compound; space group; functional; volume [Å³/atom]
HfMoS3Te; P3m1; PBE+D3(BJ); 20.3